DFT results

crystal & space group & functional & E_form [eV/atom] \\
\hline
Li2ZnGeSe4 & I-42m & HSE06 & -0.88 \\